| Formula | Space group | System | Functional | Remark | Result |
|---|---|---|---|---|---|
| Rh3Cu3Al2 | R-3m | - | DFT (PBEsol) | - | mean density of states in a window of roughly ±0.2 eV centred on E_F 0.722 states/eV per atom |
| δ-tantalum(III) nitride | - | - | DFT (PBEsol) | - | mean density of states in a window of roughly ±0.2 eV centred on E_F 0.410 states/eV per atom; mean Fermi speed 9.687 10⁵ m/s |
| LaPd | Cmcm, no. 63 | - | DFT (PBE) | - | mean density of states in a window of roughly ±0.2 eV centred on E_F 0.786 states/eV per atom; mean Fermi speed 4.761 10⁵ m/s |
| Cu3Au-type PtNi3 | - | at 2 GPa | DFT (PBE) | - | mean density of states in a window of roughly ±0.2 eV centred on E_F 1.625 states/eV per atom; mean Fermi speed 2.522 10⁵ m/s; spin polarization ratio near the Fermi energy -66.34 %; largest atomic spin magnetic moment 0.712 μ_B; unscreened plasma energy averaged over polarisation directions 6.441 eV; direction-averaged ρλ 4.912 10⁻¹⁶ Ω m² |
| body-centered tetragonal indium metal | - | +3% biaxial strain in the (001) plane | PBE+D3(BJ) | - | mean density of states in a window of roughly ±0.2 eV centred on E_F 0.492 states/eV per atom; mean Fermi speed 13.72 10⁵ m/s |
| NbCu2 | Fd-3m, no. 227 | - | DFT (PBE) | - | mean density of states in a window of roughly ±0.2 eV centred on E_F 1.528 states/eV per atom |
| hexagonal niobium diboride | - | - | DFT (PBEsol) | - | mean density of states in a window of roughly ±0.2 eV centred on E_F 0.342 states/eV per atom; mean Fermi speed 8.157 10⁵ m/s |
| Ni3Sn4 | C2/m, no. 12 | - | DFT-LDA | - | mean density of states in a window of roughly ±0.2 eV centred on E_F 0.407 states/eV per atom |
| Hg2STe | R3m, no. 160 | +1.5% uniaxial strain along [11-20] | DFT (PBEsol) | - | mean density of states in a window of roughly ±0.2 eV centred on E_F 0.072 states/eV per atom |
| CaPbH4 | P-6m2, no. 187 | - | PBE+D3(BJ) | - | mean density of states in a window of roughly ±0.2 eV centred on E_F 0.054 states/eV per atom |
| Si2CGe | P3m1, no. 156 | - | DFT-LDA | - | mean density of states in a window of roughly ±0.2 eV centred on E_F 0.253 states/eV per atom |
| TaMoC2 | P4/mmm, no. 123 | - | DFT (PBE) | - | mean density of states in a window of roughly ±0.2 eV centred on E_F 0.453 states/eV per atom; mean Fermi speed 6.998 10⁵ m/s |
| CoCuAl2 | P4mm, no. 99 | - | r2SCAN meta-GGA | - | mean density of states in a window of roughly ±0.2 eV centred on E_F 0.387 states/eV per atom; mean Fermi speed 4.805 10⁵ m/s; spin polarization ratio near the Fermi energy -16.01 %; largest atomic spin magnetic moment 1.030 μ_B |
| L12 PtAu3 | Pm-3m | - | DFT (PBEsol) | doubtful: the k-mesh, or the interpolation on it, may be too coarse | mean density of states in a window of roughly ±0.2 eV centred on E_F 0.473 states/eV per atom; mean Fermi speed 6.850 10⁵ m/s |
| B1 lanthanum monosulphide | - | - | MS2 | - | mean density of states in a window of roughly ±0.2 eV centred on E_F 0.533 states/eV per atom; mean Fermi speed 7.491 10⁵ m/s; arithmetic mean of the Voigt and Reuss shear moduli 42.02 GPa; VRH Young's modulus 108.5 GPa; C11 210.8 GPa; C12 24.41 GPa |
| WTaS2Se2 | P-6m2, no. 187 | +2.25% shear strain between [11-20] and [0001] | PBE+D3(BJ) | - | mean density of states in a window of roughly ±0.2 eV centred on E_F 0.450 states/eV per atom; total energy per atom referenced to zero strain 0.499 meV atom⁻¹; shear stress component 0.351 GPa |
| PbFe2HfO6 | R32, no. 155 | on the lattice of BaFe2HfO6 | revTPSS | - | mean density of states in a window of roughly ±0.2 eV centred on E_F 0.555 states/eV per atom; spin polarization ratio near the Fermi energy -41.20 %; largest atomic spin magnetic moment 2.955 μ_B |
| Ta2Be | I4/mcm, no. 140 | on the lattice of Ta2Si | revTPSS | - | mean density of states in a window of roughly ±0.2 eV centred on E_F 0.662 states/eV per atom |
| TiCr2Ge6 | C222, no. 21 | -3% biaxial strain in the (001) plane | DFT (PBE) | doubtful | mean density of states in a window of roughly ±0.2 eV centred on E_F 0.326 states/eV per atom; spin polarization ratio near the Fermi energy -33.95 % |
| Ag6InSn | P4/mmm, no. 123 | -1% uniaxial strain along [001] | DFT (PBEsol) | - | mean density of states in a window of roughly ±0.2 eV centred on E_F 0.304 states/eV per atom; total energy per atom referenced to zero strain 0.218 meV atom⁻¹; uniaxial stress σ (positive in tension) -0.432 GPa |
| anatase vanadium(IV) oxide | - | on the lattice of TiO2 | DFT (PBE) | - | mean density of states in a window of roughly ±0.2 eV centred on E_F 0.740 states/eV per atom; spin polarization ratio near the Fermi energy 100 %; largest atomic spin magnetic moment 0.915 μ_B |
| NbMo2Se4 | C2/m, no. 12 | +2% uniaxial strain along [001] | DFT (PBE) | - | mean density of states in a window of roughly ±0.2 eV centred on E_F 0.595 states/eV per atom; total energy per atom referenced to zero strain 2.548 meV atom⁻¹; uniaxial stress σ (positive in tension) 2.235 GPa |
| HfNbN2 | P-6m2, no. 187 | +2% uniaxial strain along [11-20], other dimensions held | DFT (PBEsol) | - | mean density of states in a window of roughly ±0.2 eV centred on E_F 0.362 states/eV per atom; mean Fermi speed 4.557 10⁵ m/s; total energy per atom referenced to zero strain 7.210 meV atom⁻¹; uniaxial stress σ (positive in tension) 10.36 GPa |
| Ta3Nb3Pb2 | R32, no. 155 | +1.2% biaxial strain in the (0001) plane | DFT (PBE) | - | mean density of states in a window of roughly ±0.2 eV centred on E_F 1.025 states/eV per atom; total energy per atom referenced to zero strain 1.332 meV atom⁻¹; half-trace of the in-plane stress tensor (compression negative) 1.527 GPa |